First-principles data

NiPtIr₂ (space group Pmm2) by DFT (PBEsol) -> formation energy 0.00 eV per atom
Na3WO4 (space group I-42m) by DFT (PBEsol) -> formation energy -1.86 eV per atom
Sn₄PdCa (space group Cmcm) by BLYP (remark: doubtful: it includes the strain energy of another functional's geometry) -> formation energy -0.22 eV per atom
Sb₆MoO₁₂ (space group R3̄) by r2SCAN meta-GGA -> formation energy -1.51 eV per atom
LaOH (space group F-43m) by r2SCAN meta-GGA -> formation energy -2.45 eV per atom
Zn₂SrK₂Se₃S (space group P1), P1 order with 44% unlike pairs by r2SCAN meta-GGA -> formation energy -1.40 eV per atom
gamma′-trinickel aluminide by DFT-LDA -> formation energy -0.45 eV per atom; vs expt.: formation enthalpy = -37.6 kcal/mol (Cu3Au type)
PbCu₂SeTe₂ (space group Cmc2₁) by SevenNet-0 (machine-learned potential) -> formation energy -0.17 eV per atom
PbGe₁₀C₃ (space group Imm2) by PET-MAD-S 1.6 (machine-learned potential) -> formation energy 0.70 eV per atom
Sn₂Ru₄LuLa₃ (space group Amm2) by DFT (PBEsol) -> formation energy -0.34 eV per atom
Al₂CuRu₃ (space group P3m1) by HSE06 hybrid DFT -> formation energy -0.14 eV per atom
Al₂Nb₅C₂N (space group R3̄m) by PET-OMat-S (machine-learned potential) -> formation energy -0.61 eV per atom
Y₄Sb₃Se (space group Pmm2) by AM05 (remark: doubtful: it includes the strain energy of another functional's geometry) -> formation energy -1.28 eV per atom
ordered Cs₁.₅Rb₁.₅Bi (space group P3m1) by DFT (PBEsol) -> formation energy -0.37 eV per atom
In₆N₂P₃Sb (space group Pm) by DFT (PBEsol) -> formation energy 0.03 eV per atom
Al₄P₃Bi (space group I4̄2m) by SOGGA11 -> formation energy -0.54 eV per atom